Computed values

layered hexagonal GaN co-doped with 25 cat% Ca and 12.5 cat% Ta, held flat (zero stress, one Ga30Ca12Ta6N48 special quasirandom structure (SQS)) was studied in HSE06 on r2SCAN+rVV10 geometries (remark: this method missed its lab check), where its theoretical VBM–CBM gap (counting any defect levels) equals 2.37 eV.

Within HSE06 on r2SCAN+rVV10 geometries, wz-GaN ((0001) film biaxially strained by +3%, P reversal in 48 f.u., lowest path found, path unconstrained) is found to have a theoretical VBM–CBM gap (at the transition state) of 2.75 eV.

Within HSE06 on r2SCAN+rVV10 geometries, polar orthorhombic (Pca21) Hf0.5Zr0.5O2 with La on 6.25% of the cation sites, Ga on 6.25% of the cation sites and compensating vacancies on 3.12% of the O sites (stress-free, one quasi-random Hf14Zr14La2Ga2O62 cell) (remark: not checked against measurements) is found to have a theoretical VBM–CBM gap (counting any defect levels) of 4.99 eV.

polar orthorhombic (Pca21) HfO2 with Fe on 6.25% of the cation sites and compensating vacancies on 1.56% of the O sites (stress-free, one Hf30Fe2O63 SQS, homogeneous ferroelectric reversal along the tetragonal-mediated path) was studied in HSE06 on r2SCAN+rVV10 geometries (remark: the tetragonal structure is distorted), where its theoretical VBM–CBM gap (at the transition state) equals 3.85 eV.

Within HSE06 on r2SCAN+rVV10 geometries, the alpha-PbO2-type polymorph of TiO2 with 1 barium and 2 tantalum co-substituted for titanium in every 8 formula units (lowest-energy configuration found, zero stress, space group P1) (remark: not checked against measurements; the α-PbO2-type cell is partly reconstructed; the α-PbO2-type cell's phonons weren't tested) is found to have a theoretical VBM–CBM gap of 4.53 eV.

substoichiometric polar Pca2_1 Hf0.25Zr0.75O2 with uncompensated oxygen vacancies occupying 4.69% of the O sublattice (zero stress, one Zr24Hf8O61 special quasirandom structure (SQS)) was studied in HSE06 (remark: not checked against measurements), where its theoretical VBM–CBM gap (counting any defect levels) equals 2.14 eV.

polar orthorhombic (Pca21) ZrO2 with In on 12.5% of the cation sites and compensating vacancies on 3.12% of the O sites (zero stress, one Zr28In4O62 special quasirandom structure (SQS)) was studied in HSE06 (remark: not checked against measurements), where its theoretical VBM–CBM gap (counting any defect levels) equals 5.00 eV.

Within HSE06 on r2SCAN+rVV10 geometries, antipolar orthorhombic (Pbca) Hf0.5Zr0.5O2 with Ga on 6.25% of the cation sites and F on 3.12% of the anion sites (stress-free, one quasi-random Hf15Zr15Ga2O62F2 cell) (remark: not checked against measurements) is found to have a theoretical VBM–CBM gap (counting any defect levels) of 5.45 eV.